{"formula": "SiH₂Cl₂ adsorbate on a hydroxylated TiO₂(001) anatase surface with a terminal OH coverage of 4.7 per nm²", "case": "coverage 0.78 × 10¹⁴ cm⁻², molecular state", "xc": "RPBE-D3//r2SCAN+rVV10", "remark": "not checked against measurements; partly dissociated, with a bond stretched by over 18%; the real surface's reconstruction is left out", "adsorption energy (negative if bound) [eV]": -0.35}
{"formula": "Al(CH3)3 adsorbed on the bare Cu(111) surface", "case": "coverage 1.14 × 10¹⁴ cm⁻², molecular state", "xc": "vdW-DF2", "remark": "the same calculation in r2SCAN+rVV10 missed its lab check; counts from the monomer, though the vapour can be largely dimers", "adsorption energy (negative if bound) [eV]": -0.45}
{"formula": "MeCpH adsorbed on Si-terminated PtSi(011) (axes b < a < c)", "case": "MeCpH: 1-methylcyclopentadiene", "xc": "r2SCAN+rVV10//rev-vdW-DF2", "remark": "the same calculation in rev-vdW-DF2 missed its lab check", "adsorption energy (negative if bound) [eV]": -2.57, "formation energy (against CH4(g) and H2(g)) [eV]": 4.74}
{"formula": "Pt(MeCp)Me3 adsorbed on hydroxylated α-Al2O3(0001), with 15.3 bridging OH per nm²", "case": "coverage 0.73 × 10¹⁴ cm⁻², molecular state", "xc": "RPBE-D3//r2SCAN+rVV10", "remark": "not checked against measurements", "adsorption energy (negative if bound) [eV]": -0.84}